DFT results

formula	symmetry	theory	remark	result
KInSe2	R-3m	r²SCAN+rVV10	the crystal is unstable	reaction energy ΔE_rxn for decomposition releasing Se(s) 0.90 eV per Se atom
HfBaSe3	Cmc21	r²SCAN+rVV10	the crystal is unstable	reaction energy ΔE_rxn for decomposition releasing Se(s) 1.70 eV per Se atom
ScCuBaSe3	Cmcm	DFT-r2SCAN	-	reaction energy ΔE_rxn for decomposition releasing Se(s) 1.16 eV per Se atom; weight loss as selenium in the first decomposition step 8.2 %
Al3SbSe4	C2/m	r²SCAN+rVV10	the crystal is unstable	reaction energy ΔE_rxn for decomposition releasing Se(s) 1.10 eV per Se atom
TiCu2Cs2Se4	P42/mcm	DFT-r2SCAN	-	reaction energy ΔE_rxn for decomposition releasing Se(s) 1.24 eV per Se atom; weight loss as selenium in the first decomposition step 10.4 %
chalcopyrite copper gallium diselenide	I-42d	DFT-r2SCAN	-	reaction energy ΔE_rxn for decomposition releasing Se(s) 0.92 eV per Se atom; weight loss as selenium in the first decomposition step 27.1 %
β-NaFeO2-type lithium indium diselenide	-	r²SCAN+rVV10	-	reaction energy ΔE_rxn for decomposition releasing Se(s) 1.32 eV per Se atom; weight loss as selenium in the first decomposition step 42.4 %
CuLuSrSe3	Cmcm	DFT-r2SCAN	-	reaction energy ΔE_rxn for decomposition releasing Se(s) 0.87 eV per Se atom; weight loss as selenium in the first decomposition step 7.0 %
Al4BiSe5	P1	r²SCAN+rVV10	the crystal is unstable	reaction energy ΔE_rxn for decomposition releasing Se(s) 1.49 eV per Se atom
α-copper indium diselenide	-	DFT-r2SCAN	-	reaction energy ΔE_rxn for decomposition releasing Se(s) 0.88 eV per Se atom; weight loss as selenium in the first decomposition step 23.5 %
InGaSe3	R3m	r²SCAN+rVV10	the crystal is unstable	reaction energy ΔE_rxn for decomposition releasing Se(s) 0.71 eV per Se atom
ThSeS	P-62m	r²SCAN+rVV10	the crystal is unstable	reaction energy ΔE_rxn for decomposition releasing Se(s) 2.55 eV per Se atom
cubic sodium selenoantimonate	-	r²SCAN+rVV10	-	reaction energy ΔE_rxn for decomposition releasing Se(s) 0.09 eV per Se atom; weight loss as selenium in the first decomposition step 15.6 %
Y7Cs3Se12	Pnnm	r²SCAN+rVV10	the crystal is unstable	reaction energy ΔE_rxn for decomposition releasing Se(s) 2.74 eV per Se atom
ScYK2Se4	R-3m	r²SCAN+rVV10	the crystal is unstable	reaction energy ΔE_rxn for decomposition releasing Se(s) 3.69 eV per Se atom
ScCuSe2	P3m1	r²SCAN+rVV10	the crystal is unstable	reaction energy ΔE_rxn for decomposition releasing Se(s) 0.37 eV per Se atom